First-principles data

A (010)-oriented film of Cu5Pd6Ge (around 13 Å in thickness, indices relative to the ordered structure's axes, outermost Cu exchanged for Pt) was studied in PBEsol, where its theoretical band gap equals 0.00 eV. The (110) surface of Sc3ZnN (Cmcm) (9.4 Å film) was studied in r2SCAN, where its theoretical band gap equals 0.00 eV.